## Ni3AgIn2 (space group P-6m2)
PBEsol results
frequency of the lowest Γ-point optical mode (negative values denote imaginary frequencies): 54.36 cm⁻¹
phonon-induced electrical resistivity parallel to the basal plane at 300 K: 18.40 uOhm cm
c-axis resistivity due to electron-phonon scattering at 300 K: 8.698 uOhm cm
electron-phonon coupling constant λ: 0.208
mean free path of electrons at 300 K: 11.46 nm

## ZnSiN2 (space group R3m)
revPBE+D3(BJ) results
elastic stiffness c13: 95.85 GPa
elastic stiffness c33: 392.2 GPa
elastic stiffness c44: 74.00 GPa
Voigt-Reuss-Hill Poisson ratio ν_VRH: 0.289
longitudinal sound speed in the polycrystalline material: 8.049 km/s
aggregate shear-wave velocity VS: 4.383 km/s

## A15 V₃Sn
r²SCAN results
density of states within about 0.2 eV of the Fermi energy: 1.290 states/eV per atom

## Na₂HgO₂ (space group I4/mmm), -4.5% biaxial strain parallel to (001), zero out-of-plane strain
r²SCAN results
remark: doubtful
directionally averaged hole effective mass (harmonic mean): 1.862 m₀

## 2H-SnS2 (space group P-3m1), +0.5% biaxial strain in the (0001) plane
PBE+D3(BJ) results
volume per atom: 22.7 Å³/atom

## wurtzite ZnO (space group P6₃mc)
PW91 results
directionally averaged hole effective mass (harmonic mean): 0.464 m₀
lab value: hole mass 0.59 m_e (wurtzite, single value)

## Mo₂CSi (space group Pmm2)
PBEsol results
Voigt-Reuss-Hill Poisson ratio ν_VRH: 0.331
longitudinal sound speed in the polycrystalline material: 7.043 km/s
aggregate shear-wave velocity VS: 3.537 km/s
elastic Debye temperature θD: 507.4 K

## ordered Sc₀.₇₅Al₀.₂₅N (space group I4/mmm)
PBEsol results
volume per atom: 10.6 Å³/atom